Relaxed structures from a DFT study of the reaction O-H* + Ti(NMe2)4 → O-Ti(NMe2)3* + HNMe2 (first ligand exchange) on hydroxylated rutile SnO2(110), with 4.7 terminal OH and 4.7 bridging OH per nm²

They can include metastable forms and reference structures, such as a clean host or a free molecule. Learned potentials proposed many of the starting structures, and made any amorphous part.

A slab (C8H48N4O108Sn48Ti), relaxed in r2SCAN+rVV10 with the first 90 atoms held:
217
Lattice="11.7086 0 0 4.0184 10.9974 0 0 0 35" pbc="T T F"
H 0.828 0.143 6.003
H 3.453 1.976 6.006
H 6.062 3.806 6
H 8.692 5.643 6.003
H 11.317 7.475 6.007
H 13.927 9.304 6.001
O 2.922 1.295 6.444
O 5.537 3.125 6.444
O 8.164 4.962 6.444
O 10.786 6.794 6.445
O 13.402 8.622 6.445
O 4.319 10.459 6.444
H 6.565 1.755 6.693
H 9.187 3.588 6.692
H 11.807 5.422 6.694
H 2.718 7.256 6.695
H 5.341 9.089 6.694
H 7.963 10.921 6.693
O 7.095 1.01 7.107
O 9.716 2.843 7.107
O 12.337 4.676 7.109
O 3.249 6.51 7.108
O 5.871 8.343 7.108
O 8.492 10.176 7.108
O 9.669 0.12 8.24
O 12.29 1.953 8.241
O 3.202 3.786 8.242
O 5.824 5.619 8.24
O 8.445 7.452 8.241
O 11.066 9.284 8.242
Sn 2.659 1.777 8.392
Sn 5.279 3.61 8.392
Sn 7.901 5.443 8.391
Sn 10.522 7.275 8.392
Sn 13.143 9.109 8.392
Sn 4.056 10.942 8.392
Sn 8.5 1.793 8.464
Sn 11.122 3.626 8.466
Sn 2.034 5.459 8.466
Sn 4.655 7.292 8.465
Sn 7.277 9.125 8.466
Sn 9.898 10.958 8.466
O 4.719 1.633 8.638
O 7.339 3.466 8.635
O 9.961 5.299 8.638
O 12.582 7.132 8.639
O 3.494 8.965 8.635
O 6.116 10.798 8.637
O 7.262 0.776 9.745
O 9.883 2.609 9.745
O 12.504 4.442 9.746
O 3.417 6.274 9.745
O 6.038 8.107 9.745
O 8.659 9.94 9.746
O 11.658 0.071 10.449
O 2.571 1.904 10.45
O 5.192 3.738 10.449
O 7.813 5.571 10.449
O 10.434 7.403 10.45
O 13.055 9.236 10.45
Sn 1.314 0.911 11.747
O 5.114 1.058 11.712
Sn 3.936 2.744 11.747
O 7.735 2.891 11.712
Sn 6.556 4.577 11.747
O 10.356 4.724 11.713
Sn 9.178 6.41 11.747
O 12.977 6.557 11.713
Sn 11.799 8.243 11.747
O 3.89 8.39 11.713
Sn 14.42 10.076 11.748
O 6.511 10.223 11.714
Sn 7.173 0.905 11.802
Sn 9.794 2.737 11.802
Sn 12.415 4.57 11.802
Sn 3.328 6.403 11.802
Sn 5.949 8.236 11.802
Sn 8.57 10.069 11.802
O 9.226 0.759 11.857
O 11.847 2.592 11.857
O 2.76 4.425 11.857
O 5.381 6.258 11.858
O 8.002 8.091 11.858
O 10.623 9.924 11.857
O 2.657 1.782 13.054
O 5.278 3.615 13.054
O 7.899 5.448 13.054
O 10.52 7.281 13.055
O 13.141 9.114 13.055
O 4.054 10.947 13.054
O 7.115 0.977 13.847
O 9.739 2.815 13.846
O 12.361 4.648 13.844
O 3.288 6.47 13.848
O 5.907 8.301 13.853
O 8.525 10.13 13.854
O 9.638 0.166 15.029
O 12.263 2.003 15.027
Sn 11.697 0.019 15.095
Sn 2.601 1.847 15.109
Sn 8.465 1.843 15.149
Sn 5.225 3.683 15.096
O 3.17 3.827 15.057
Sn 7.851 5.517 15.098
Sn 13.709 5.515 15.142
O 5.798 5.663 15.053
Sn 10.473 7.353 15.096
O 8.419 7.495 15.05
Sn 13.099 9.188 15.106
O 11.042 9.331 15.062
Sn 5.838 0.011 15.159
O 4.66 1.696 15.192
O 7.286 3.532 15.193
Sn 11.088 3.678 15.151
O 9.91 5.366 15.192
O 12.532 7.202 15.194
Sn 4.63 7.349 15.161
O 3.446 9.024 15.175
Sn 7.24 9.174 15.166
O 6.069 10.859 15.178
O 7.204 0.854 16.446
O 9.829 2.687 16.448
O 12.451 4.529 16.444
O 3.363 6.357 16.445
O 5.984 8.194 16.483
O 8.595 10.013 16.47
O 11.626 0.129 17.117
O 5.131 3.804 17.149
O 2.499 1.933 17.174
O 7.762 5.653 17.155
O 10.385 7.484 17.153
O 13.051 9.312 17.169
O 5.058 1.118 18.242
O 7.687 2.961 18.268
O 10.301 4.787 18.275
O 12.937 6.623 18.271
O 3.866 8.44 18.341
Sn 3.886 2.781 18.42
Sn 6.522 4.616 18.417
Sn 9.153 6.458 18.426
Sn 11.783 8.306 18.414
O 6.464 10.25 18.398
Sn 1.24 0.937 18.487
Sn 7.115 0.984 18.499
Sn 9.754 2.797 18.505
Sn 12.365 4.649 18.497
Sn 3.283 6.465 18.487
Sn 8.527 10.139 18.529
Sn 14.425 10.157 18.474
O 9.165 0.81 18.643
O 11.824 2.668 18.648
O 5.356 6.28 18.645
Sn 5.902 8.298 18.568
O 2.733 4.466 18.656
O 7.981 8.125 18.727
O 10.602 9.963 18.655
O 4.023 10.986 19.739
O 2.695 1.754 19.811
O 5.305 3.564 19.778
O 7.938 5.396 19.789
O 10.583 7.229 19.773
O 13.16 9.074 19.805
H 3.25 1.013 20.2
H 5.838 2.812 20.182
H 8.47 4.642 20.186
H 11.119 6.48 20.177
H 13.685 8.323 20.193
O 6.821 1.441 20.458
O 9.479 3.268 20.466
O 12.114 5.123 20.462
O 3.037 6.918 20.463
O 8.361 10.715 20.467
H 4.833 7.708 20.73
O 5.621 8.288 20.656
H 6.187 0.793 20.809
H 8.906 2.599 20.87
H 11.553 4.451 20.874
H 2.508 6.228 20.888
H 7.997 10.039 21.08
H 4.552 10.305 21.232
H 8.086 7.251 21.418
H 6.401 5.971 21.569
H 9.487 8.3 21.616
H 4.782 5.287 21.694
H 12.022 1.41 22.044
H 14.187 10.776 21.997
C 8.616 7.881 22.132
H 1.969 0.83 22.281
C 5.608 5.722 22.271
H 14.552 9.06 22.256
N 4.528 10.316 22.272
C 0.933 0.694 22.594
N 7.752 8.939 22.631
C 14.809 10.075 22.563
Ti 5.843 8.661 22.767
H 5.984 4.94 22.948
H 9.32 10.307 22.944
N 5.171 6.886 23.018
H 8.99 7.246 22.95
H 3.23 6.157 23.38
C 8.495 9.84 23.499
H 14.601 10.181 23.625
H 0.863 0.892 23.66
C 4.105 6.533 23.931
H 7.85 10.628 23.885
H 8.936 9.302 24.35
H 3.793 7.394 24.52
H 4.418 5.732 24.618
N 5.65 9.154 24.637
H 7.117 7.637 24.855
H 4.198 10.646 24.971
C 6.469 8.272 25.461
C 4.858 9.978 25.513
H 5.84 7.613 26.077
H 7.104 8.854 26.143
H 4.232 9.363 26.18
H 5.495 10.595 26.165

A slab (C8H48N4O108Sn48Ti), relaxed in r2SCAN+rVV10 with the first 90 atoms held:
217
Lattice="11.7086 0 0 4.0184 10.9974 0 0 0 35" pbc="T T F"
H 0.828 0.143 6.003
H 3.453 1.976 6.006
H 6.062 3.806 6
H 8.692 5.643 6.003
H 11.317 7.475 6.007
H 13.927 9.304 6.001
O 2.922 1.295 6.444
O 5.537 3.125 6.444
O 8.164 4.962 6.444
O 10.786 6.794 6.445
O 13.402 8.622 6.445
O 4.319 10.459 6.444
H 6.565 1.755 6.693
H 9.187 3.588 6.692
H 11.807 5.422 6.694
H 2.718 7.256 6.695
H 5.341 9.089 6.694
H 7.963 10.921 6.693
O 7.095 1.01 7.107
O 9.716 2.843 7.107
O 12.337 4.676 7.109
O 3.249 6.51 7.108
O 5.871 8.343 7.108
O 8.492 10.176 7.108
O 9.669 0.12 8.24
O 12.29 1.953 8.241
O 3.202 3.786 8.242
O 5.824 5.619 8.24
O 8.445 7.452 8.241
O 11.066 9.284 8.242
Sn 2.659 1.777 8.392
Sn 5.279 3.61 8.392
Sn 7.901 5.443 8.391
Sn 10.522 7.275 8.392
Sn 13.143 9.109 8.392
Sn 4.056 10.942 8.392
Sn 8.5 1.793 8.464
Sn 11.122 3.626 8.466
Sn 2.034 5.459 8.466
Sn 4.655 7.292 8.465
Sn 7.277 9.125 8.466
Sn 9.898 10.958 8.466
O 4.719 1.633 8.638
O 7.339 3.466 8.635
O 9.961 5.299 8.638
O 12.582 7.132 8.639
O 3.494 8.965 8.635
O 6.116 10.798 8.637
O 7.262 0.776 9.745
O 9.883 2.609 9.745
O 12.504 4.442 9.746
O 3.417 6.274 9.745
O 6.038 8.107 9.745
O 8.659 9.94 9.746
O 11.658 0.071 10.449
O 2.571 1.904 10.45
O 5.192 3.738 10.449
O 7.813 5.571 10.449
O 10.434 7.403 10.45
O 13.055 9.236 10.45
Sn 1.314 0.911 11.747
O 5.114 1.058 11.712
Sn 3.936 2.744 11.747
O 7.735 2.891 11.712
Sn 6.556 4.577 11.747
O 10.356 4.724 11.713
Sn 9.178 6.41 11.747
O 12.977 6.557 11.713
Sn 11.799 8.243 11.747
O 3.89 8.39 11.713
Sn 14.42 10.076 11.748
O 6.511 10.223 11.714
Sn 7.173 0.905 11.802
Sn 9.794 2.737 11.802
Sn 12.415 4.57 11.802
Sn 3.328 6.403 11.802
Sn 5.949 8.236 11.802
Sn 8.57 10.069 11.802
O 9.226 0.759 11.857
O 11.847 2.592 11.857
O 2.76 4.425 11.857
O 5.381 6.258 11.858
O 8.002 8.091 11.858
O 10.623 9.924 11.857
O 2.657 1.782 13.054
O 5.278 3.615 13.054
O 7.899 5.448 13.054
O 10.52 7.281 13.055
O 13.141 9.114 13.055
O 4.054 10.947 13.054
O 7.113 0.978 13.844
O 9.741 2.816 13.845
O 12.363 4.648 13.844
O 3.291 6.47 13.849
O 5.907 8.299 13.856
O 8.522 10.127 13.855
O 9.639 0.167 15.026
O 12.262 2.003 15.027
Sn 11.697 0.017 15.095
Sn 2.601 1.845 15.106
Sn 8.466 1.843 15.14
Sn 5.225 3.684 15.097
O 3.171 3.826 15.061
Sn 7.852 5.516 15.097
Sn 13.71 5.516 15.141
O 5.799 5.662 15.057
Sn 10.473 7.352 15.096
O 8.419 7.495 15.055
Sn 13.099 9.189 15.107
O 11.042 9.332 15.063
Sn 5.837 0.01 15.154
O 4.662 1.698 15.192
O 7.285 3.53 15.196
Sn 11.089 3.678 15.152
O 9.911 5.365 15.189
O 12.533 7.203 15.193
Sn 4.632 7.351 15.169
O 3.445 9.024 15.176
Sn 7.236 9.171 15.174
O 6.068 10.858 15.174
O 7.212 0.849 16.437
O 9.822 2.688 16.448
O 12.451 4.53 16.442
O 3.362 6.357 16.447
O 5.982 8.197 16.495
O 8.591 10.026 16.471
O 11.624 0.129 17.117
O 2.502 1.921 17.169
O 5.133 3.805 17.155
O 7.769 5.644 17.154
O 10.388 7.48 17.15
O 13.052 9.316 17.173
O 5.085 1.14 18.24
O 7.678 2.952 18.297
O 10.299 4.79 18.271
O 12.937 6.622 18.264
O 3.867 8.436 18.346
Sn 3.879 2.777 18.412
Sn 6.525 4.619 18.414
Sn 9.152 6.464 18.427
Sn 11.784 8.301 18.412
O 6.464 10.25 18.413
Sn 1.237 0.937 18.491
Sn 7.122 0.97 18.481
Sn 9.754 2.8 18.503
Sn 12.363 4.651 18.495
Sn 3.284 6.463 18.488
Sn 8.521 10.145 18.529
Sn 14.433 10.152 18.478
O 11.822 2.67 18.639
O 2.732 4.462 18.649
O 5.356 6.274 18.644
Sn 5.904 8.296 18.6
O 10.597 9.955 18.648
O 9.17 0.81 18.662
O 7.983 8.129 18.705
O 4.023 10.988 19.743
O 2.694 1.756 19.803
O 5.285 3.582 19.788
O 7.932 5.397 19.787
O 10.582 7.232 19.775
O 13.154 9.079 19.811
H 3.243 0.997 20.184
H 8.474 4.654 20.187
H 11.115 6.484 20.183
H 13.677 8.326 20.201
H 5.769 2.892 20.286
O 6.814 1.268 20.482
O 9.51 3.297 20.466
O 12.12 5.122 20.46
O 3.019 6.913 20.458
O 8.285 10.705 20.462
H 5.096 0.151 20.711
H 4.833 7.683 20.75
O 5.621 8.259 20.674
H 8.951 2.636 20.893
H 11.561 4.45 20.875
H 2.485 6.224 20.879
H 7.37 0.692 21.018
H 4.67 10.276 21.264
H 7.977 7.225 21.396
H 9.211 8.483 21.421
H 6.351 5.886 21.641
H 4.731 5.194 21.709
H 0.594 1.429 22.033
H 14.339 10.97 21.962
C 8.557 7.872 22.052
H 14.538 9.227 22.221
H 2.184 0.701 22.333
C 5.527 5.647 22.313
N 4.616 10.327 22.295
C 14.876 10.213 22.543
C 1.13 0.668 22.609
H 9.197 7.239 22.686
Ti 5.81 8.58 22.851
N 7.697 8.713 22.851
H 5.877 4.883 23.026
N 5.052 6.824 23.008
H 9.038 10.32 22.976
H 3.093 6.103 23.288
C 8.466 9.652 23.635
H 14.646 10.332 23.6
H 1.04 0.886 23.671
C 3.939 6.498 23.871
H 9.188 9.13 24.281
H 7.815 10.26 24.263
H 3.595 7.378 24.416
H 4.212 5.722 24.603
N 5.548 9.074 24.715
H 6.883 7.458 25.016
H 4.232 10.703 24.967
C 4.769 9.957 25.543
C 6.266 8.151 25.587
H 4.027 9.401 26.141
H 5.567 7.561 26.198
H 6.921 8.701 26.279
H 5.408 10.493 26.262

A slab (C8H48N4O108Sn48Ti), relaxed in r2SCAN+rVV10 with the first 90 atoms held:
217
Lattice="11.7086 0 0 4.0184 10.9974 0 0 0 35" pbc="T T F"
H 0.828 0.143 6.003
H 3.453 1.976 6.006
H 6.062 3.806 6
H 8.692 5.643 6.003
H 11.317 7.475 6.007
H 13.927 9.304 6.001
O 2.922 1.295 6.444
O 5.537 3.125 6.444
O 8.164 4.962 6.444
O 10.786 6.794 6.445
O 13.402 8.622 6.445
O 4.319 10.459 6.444
H 6.565 1.755 6.693
H 9.187 3.588 6.692
H 11.807 5.422 6.694
H 2.718 7.256 6.695
H 5.341 9.089 6.694
H 7.963 10.921 6.693
O 7.095 1.01 7.107
O 9.716 2.843 7.107
O 12.337 4.676 7.109
O 3.249 6.51 7.108
O 5.871 8.343 7.108
O 8.492 10.176 7.108
O 9.669 0.12 8.24
O 12.29 1.953 8.241
O 3.202 3.786 8.242
O 5.824 5.619 8.24
O 8.445 7.452 8.241
O 11.066 9.284 8.242
Sn 2.659 1.777 8.392
Sn 5.279 3.61 8.392
Sn 7.901 5.443 8.391
Sn 10.522 7.275 8.392
Sn 13.143 9.109 8.392
Sn 4.056 10.942 8.392
Sn 8.5 1.793 8.464
Sn 11.122 3.626 8.466
Sn 2.034 5.459 8.466
Sn 4.655 7.292 8.465
Sn 7.277 9.125 8.466
Sn 9.898 10.958 8.466
O 4.719 1.633 8.638
O 7.339 3.466 8.635
O 9.961 5.299 8.638
O 12.582 7.132 8.639
O 3.494 8.965 8.635
O 6.116 10.798 8.637
O 7.262 0.776 9.745
O 9.883 2.609 9.745
O 12.504 4.442 9.746
O 3.417 6.274 9.745
O 6.038 8.107 9.745
O 8.659 9.94 9.746
O 11.658 0.071 10.449
O 2.571 1.904 10.45
O 5.192 3.738 10.449
O 7.813 5.571 10.449
O 10.434 7.403 10.45
O 13.055 9.236 10.45
Sn 1.314 0.911 11.747
O 5.114 1.058 11.712
Sn 3.936 2.744 11.747
O 7.735 2.891 11.712
Sn 6.556 4.577 11.747
O 10.356 4.724 11.713
Sn 9.178 6.41 11.747
O 12.977 6.557 11.713
Sn 11.799 8.243 11.747
O 3.89 8.39 11.713
Sn 14.42 10.076 11.748
O 6.511 10.223 11.714
Sn 7.173 0.905 11.802
Sn 9.794 2.737 11.802
Sn 12.415 4.57 11.802
Sn 3.328 6.403 11.802
Sn 5.949 8.236 11.802
Sn 8.57 10.069 11.802
O 9.226 0.759 11.857
O 11.847 2.592 11.857
O 2.76 4.425 11.857
O 5.381 6.258 11.858
O 8.002 8.091 11.858
O 10.623 9.924 11.857
O 2.657 1.782 13.054
O 5.278 3.615 13.054
O 7.899 5.448 13.054
O 10.52 7.281 13.055
O 13.141 9.114 13.055
O 4.054 10.947 13.054
O 7.114 0.976 13.848
O 9.736 2.814 13.843
O 12.363 4.651 13.842
O 3.288 6.47 13.847
O 5.909 8.301 13.853
O 8.526 10.128 13.857
O 9.636 0.166 15.029
O 12.265 2.004 15.025
Sn 11.696 0.02 15.094
Sn 2.603 1.846 15.109
Sn 5.225 3.681 15.097
Sn 11.089 3.678 15.14
O 3.169 3.828 15.055
Sn 7.85 5.518 15.099
Sn 13.71 5.515 15.143
O 5.797 5.66 15.056
Sn 10.473 7.353 15.095
O 8.42 7.496 15.054
Sn 13.1 9.187 15.105
O 11.043 9.332 15.064
Sn 5.839 0.011 15.165
O 4.66 1.696 15.191
Sn 8.461 1.842 15.151
O 7.286 3.533 15.195
O 9.909 5.366 15.196
O 12.532 7.201 15.19
Sn 4.63 7.349 15.159
O 3.446 9.025 15.175
Sn 7.24 9.176 15.172
O 6.068 10.859 15.176
O 9.839 2.683 16.435
O 12.445 4.533 16.442
O 3.362 6.358 16.445
O 7.197 0.863 16.455
O 5.986 8.183 16.479
O 8.596 10.019 16.477
O 11.621 0.135 17.114
O 2.509 1.935 17.174
O 5.127 3.793 17.15
O 7.759 5.659 17.161
O 10.389 7.484 17.152
O 13.052 9.306 17.167
O 7.714 2.984 18.246
O 5.067 1.121 18.283
O 10.292 4.784 18.292
O 12.935 6.627 18.272
O 3.866 8.44 18.341
O 6.449 10.242 18.349
Sn 3.883 2.779 18.439
Sn 6.516 4.609 18.41
Sn 9.155 6.462 18.42
Sn 11.78 8.315 18.418
Sn 1.246 0.934 18.481
Sn 7.112 0.988 18.519
Sn 9.76 2.786 18.48
Sn 12.364 4.653 18.493
Sn 3.281 6.466 18.487
Sn 8.519 10.143 18.542
Sn 14.427 10.155 18.468
O 9.166 0.801 18.62
O 11.83 2.671 18.646
O 5.355 6.276 18.644
Sn 5.903 8.294 18.565
O 2.73 4.468 18.66
O 7.98 8.121 18.724
O 10.596 9.969 18.664
O 11.701 0.009 19.739
O 2.686 1.744 19.811
O 5.31 3.562 19.781
O 7.92 5.415 19.799
O 10.58 7.231 19.771
O 13.164 9.077 19.804
H 3.235 0.983 20.2
H 5.844 2.8 20.185
H 11.123 6.486 20.173
H 13.687 8.324 20.191
H 8.41 4.714 20.276
O 6.864 1.512 20.458
O 9.492 3.112 20.479
O 12.121 5.136 20.461
O 3.039 6.924 20.461
O 8.226 10.692 20.453
H 7.69 1.947 20.723
H 4.829 7.716 20.729
O 5.62 8.291 20.654
H 11.539 4.478 20.866
H 2.519 6.232 20.893
H 9.984 2.469 21.001
H 7.884 10.001 21.058
H 4.572 10.314 21.229
H 8.09 7.25 21.419
H 6.369 5.979 21.556
H 9.46 8.35 21.566
H 4.764 5.272 21.718
H 12.098 1.426 22.042
H 14.207 10.811 21.978
C 8.623 7.902 22.111
H 14.549 9.095 22.244
H 2.02 0.804 22.313
C 5.594 5.723 22.276
N 4.542 10.326 22.269
C 0.975 0.69 22.604
N 7.743 8.93 22.638
C 14.819 10.107 22.551
Ti 5.843 8.658 22.776
H 9.048 7.286 22.919
H 9.247 10.384 22.861
H 5.993 4.952 22.952
N 5.159 6.887 23.024
H 3.225 6.152 23.413
C 8.49 9.868 23.465
H 14.604 10.218 23.611
H 0.884 0.888 23.669
H 7.825 10.615 23.898
C 4.108 6.53 23.951
H 9.006 9.347 24.284
H 3.801 7.392 24.544
H 4.431 5.731 24.635
N 5.645 9.163 24.642
H 7.135 7.67 24.862
H 4.175 10.639 24.974
C 6.483 8.301 25.468
C 4.843 9.979 25.517
H 5.868 7.639 26.095
H 7.116 8.898 26.138
H 4.223 9.359 26.185
H 5.472 10.605 26.168

A slab (C8H48N4O108Sn48Ti), relaxed in r2SCAN+rVV10 with the first 90 atoms held:
217
Lattice="11.7086 0 0 4.0184 10.9974 0 0 0 35" pbc="T T F"
H 0.828 0.143 6.003
H 3.453 1.976 6.006
H 6.062 3.806 6
H 8.692 5.643 6.003
H 11.317 7.475 6.007
H 13.927 9.304 6.001
O 2.922 1.295 6.444
O 5.537 3.125 6.444
O 8.164 4.962 6.444
O 10.786 6.794 6.445
O 13.402 8.622 6.445
O 4.319 10.459 6.444
H 6.565 1.755 6.693
H 9.187 3.588 6.692
H 11.807 5.422 6.694
H 2.718 7.256 6.695
H 5.341 9.089 6.694
H 7.963 10.921 6.693
O 7.095 1.01 7.107
O 9.716 2.843 7.107
O 12.337 4.676 7.109
O 3.249 6.51 7.108
O 5.871 8.343 7.108
O 8.492 10.176 7.108
O 9.669 0.12 8.24
O 12.29 1.953 8.241
O 3.202 3.786 8.242
O 5.824 5.618 8.24
O 8.445 7.452 8.241
O 11.066 9.284 8.242
Sn 2.659 1.777 8.392
Sn 5.279 3.61 8.392
Sn 7.901 5.443 8.391
Sn 10.522 7.275 8.392
Sn 13.143 9.109 8.392
Sn 4.056 10.942 8.392
Sn 8.5 1.793 8.464
Sn 11.122 3.626 8.466
Sn 2.034 5.459 8.466
Sn 4.655 7.292 8.465
Sn 7.277 9.125 8.466
Sn 9.898 10.958 8.466
O 4.719 1.633 8.638
O 7.339 3.466 8.635
O 9.961 5.299 8.638
O 12.582 7.132 8.638
O 3.494 8.965 8.635
O 6.116 10.798 8.637
O 7.262 0.776 9.745
O 9.883 2.609 9.745
O 12.504 4.442 9.746
O 3.417 6.274 9.746
O 6.038 8.107 9.745
O 8.659 9.94 9.746
O 11.658 0.071 10.449
O 2.571 1.904 10.45
O 5.192 3.738 10.449
O 7.813 5.57 10.449
O 10.434 7.403 10.45
O 13.056 9.236 10.45
Sn 1.314 0.911 11.747
O 5.114 1.058 11.712
Sn 3.936 2.744 11.747
O 7.735 2.891 11.712
Sn 6.556 4.577 11.747
O 10.356 4.724 11.713
Sn 9.178 6.41 11.747
O 12.977 6.557 11.713
Sn 11.799 8.243 11.747
O 3.89 8.39 11.713
Sn 14.42 10.076 11.748
O 6.511 10.223 11.714
Sn 7.173 0.904 11.802
Sn 9.794 2.737 11.802
Sn 12.415 4.57 11.802
Sn 3.328 6.403 11.802
Sn 5.949 8.236 11.802
Sn 8.57 10.069 11.802
O 9.226 0.759 11.857
O 11.847 2.592 11.857
O 2.76 4.425 11.858
O 5.381 6.258 11.858
O 8.002 8.091 11.858
O 10.623 9.924 11.857
O 2.657 1.782 13.054
O 5.278 3.615 13.054
O 7.899 5.448 13.054
O 10.52 7.28 13.054
O 13.141 9.114 13.054
O 4.054 10.947 13.054
O 9.742 2.81 13.849
O 12.362 4.643 13.848
O 3.278 6.478 13.848
O 7.121 0.974 13.85
O 5.9 8.31 13.851
O 8.521 10.141 13.852
O 9.643 0.166 15.046
O 12.262 1.999 15.042
O 3.173 3.831 15.044
O 5.797 5.666 15.046
O 8.417 7.496 15.046
O 11.037 9.329 15.048
Sn 11.696 0.021 15.099
Sn 2.607 1.853 15.1
Sn 5.227 3.687 15.098
Sn 7.849 5.519 15.099
Sn 13.707 5.512 15.149
Sn 10.469 7.351 15.098
Sn 13.091 9.186 15.095
Sn 5.842 0.013 15.164
O 4.665 1.7 15.193
Sn 8.464 1.846 15.154
O 7.287 3.533 15.194
Sn 11.086 3.678 15.154
O 9.908 5.364 15.196
O 12.528 7.198 15.195
Sn 4.622 7.348 15.155
O 3.442 9.032 15.192
Sn 7.244 9.179 15.159
O 6.064 10.864 15.197
O 3.365 6.345 16.446
O 7.216 0.847 16.455
O 9.833 2.682 16.455
O 12.451 4.517 16.453
O 5.988 8.186 16.46
O 8.606 10.01 16.467
O 11.611 0.152 17.159
O 2.511 1.981 17.159
O 5.135 3.82 17.153
O 7.76 5.652 17.159
O 10.376 7.479 17.157
O 13.002 9.316 17.151
O 5.064 1.126 18.232
O 3.829 8.451 18.244
O 7.684 2.958 18.256
O 10.304 4.788 18.278
O 12.926 6.618 18.267
O 6.463 10.285 18.3
Sn 1.281 0.962 18.448
Sn 3.903 2.793 18.431
Sn 6.52 4.629 18.432
Sn 9.141 6.462 18.438
Sn 11.766 8.294 18.422
Sn 14.387 10.129 18.426
Sn 7.115 0.982 18.51
Sn 9.741 2.809 18.51
Sn 12.366 4.64 18.507
Sn 3.278 6.474 18.495
Sn 5.893 8.312 18.517
Sn 8.522 10.144 18.533
O 9.193 0.8 18.675
O 11.817 2.636 18.676
O 2.733 4.469 18.668
O 5.352 6.301 18.66
O 7.973 8.136 18.697
O 10.604 9.966 18.672
O 2.689 1.747 19.795
O 5.309 3.578 19.792
O 7.928 5.409 19.8
O 10.566 7.234 19.791
O 13.179 9.061 19.784
O 4.076 10.903 19.799
H 3.237 1.003 20.205
H 5.857 2.824 20.184
H 8.458 4.657 20.204
H 11.101 6.478 20.188
H 13.716 8.309 20.183
H 4.6 10.141 20.201
O 8.335 10.754 20.44
O 6.852 1.512 20.452
O 9.461 3.277 20.465
O 12.106 5.128 20.463
O 3.021 6.962 20.454
O 5.526 8.738 20.462
H 4.907 8.073 20.804
H 6.279 0.872 20.909
H 8.892 2.605 20.867
H 11.571 4.447 20.896
H 2.495 6.278 20.892
H 8.203 10.121 21.183
H 7.513 7.734 21.61
H 9.274 7.809 21.725
H 12.936 10.465 21.699
H 4.241 2.526 22.048
H 11.997 8.111 22.049
C 8.351 7.905 22.296
H 3.316 1.084 22.487
H 8.233 0.775 22.665
C 12.537 10.722 22.687
C 4.024 1.821 22.864
N 8.26 9.225 22.898
H 6.156 9.391 22.867
C 11.733 8.482 23.049
N 11.4 9.891 23.022
H 6.581 2.786 23.099
H 8.321 7.111 23.059
N 5.225 1.183 23.347
H 10.888 7.882 23.404
H 13.346 10.593 23.42
C 6.987 9.405 23.583
Ti 9.662 10.345 23.637
H 3.531 2.398 23.662
H 12.585 8.284 23.716
C 6.172 2.136 23.887
H 6.957 10.365 24.108
H 6.816 8.614 24.327
H 7.01 1.623 24.369
H 5.702 2.781 24.644
N 9.663 10.143 25.566
H 11.2 8.716 25.681
H 4.131 0.574 25.844
C 10.518 9.266 26.33
C 8.757 10.873 26.422
H 9.935 8.532 26.908
H 8.078 10.199 26.967
H 11.127 9.83 27.053
H 5.287 0.457 27.18
